DFT results

Compound & Symmetry & Theory & Remark & Result & experiment \\
\hline
Ta$_{4}$CrTe$_{4}$ & Pbam & r²SCAN+rVV10 & - & shortest Cr–Cr bond length 2.40 Å; shortest Cr–Ta distance 2.63 Å; shortest Ta–Te distance 2.84 Å & - \\
SrHgTi2O6 & C2/c & r²SCAN & - & average Bader charge of Sr 1.67 e; average Bader charge of Hg 1.03 e; average Bader charge of Ti 2.26 e; average Bader charge of O -1.20 e & - \\
palladium monotelluride & R3m & r²SCAN & - & modulus of rigidity (G) 31.0 GPa; modulus of elasticity 83.3 GPa; Poisson's ratio ν 0.34; mass density 8.55 g/cc; bulk modulus of elasticity 88.5 GPa; universal anisotropy index (5G_V/G$_{R}$ + K$_{V}$/K$_{R}$ − 6) 0.13 & PdTe (kotulskite, nickeline type, P63/mmc): density 9.18 g/cm³ \\
Cs4PtH6 & Im-3m & r²SCAN+rVV10 & - & DOS at the Fermi level 0.40 per eV per atom & - \\
Ag$_{8}$CaTe$_{6}$ & R-3 & r²SCAN+rVV10 & - & cell volume per atom 25.3 A^3/atom & - \\
Ga$_{6}$PtRhBa$_{2}$ & R-3m & r²SCAN & metallic, and in good metals electrons carry most of the heat & Pugh ratio (K/G) 1.93; compressional wave velocity 4.23 km s⁻¹; speed of sound (transverse waves) 2.34 km s⁻¹; average speed of sound 2.61 km s⁻¹; Debye temperature θ$_{D}$ 276 K; amorphous limit of the lattice thermal conductivity 0.63 W/m-K & - \\
IrCaAsO$_{6}$ & P-31c & r²SCAN & - & modulus of rigidity (G) 57.7 GPa; modulus of elasticity 150 GPa; Poisson's ratio ν 0.30; mass density 6.08 g/cc; bulk modulus of elasticity 107 GPa; universal anisotropy index (5G_V/G$_{R}$ + K$_{V}$/K$_{R}$ − 6) 1.0 & - \\
C26H40P2 & P-1 & r²SCAN+rVV10 & - & cell volume per atom 8.6 A^3/atom & - \\